Calculated properties

Cu/Pd(100) (single adatom); PBEsol; distance to the nearest Pd atom (at the easiest hop's saddle) 2.38 Å; height above the clean surface's outermost atom (at the easiest hop's saddle) 1.85 Å; Bader charge (at the easiest hop's saddle) 0.21 e; magnitude of its Hirshfeld spin moment (at the easiest hop's saddle) 0.00 μB